Calculated properties

We ran DFT-r2SCAN on the (132) surface of Zr3SiN (Cmcm) and found that its surface energy is 2.1 J/m2.